With r2SCAN meta-GGA, we obtain for Pd₇La₃P₄ (C2/m, monoclinic) a P 3p electron count per atom (filled states) of 3.7 and a DOS-weighted average of E − EF over occupied P 3p states of -3.62 eV. With r2SCAN+rVV10, we obtain for C8H10Br2MnN4O2 (C2/c) a Mn 3d electron count per atom (filled states) of 5.2, an occupied Mn 3d band center relative to the valence band maximum of -1.96 eV, a C 2p electron count per atom (filled states) of 2.3, an occupied C 2p band center relative to the valence band maximum of -6.23 eV, an O 2p electron count per atom (filled states) of 5.0 and an occupied O 2p band center relative to the valence band maximum of -4.55 eV.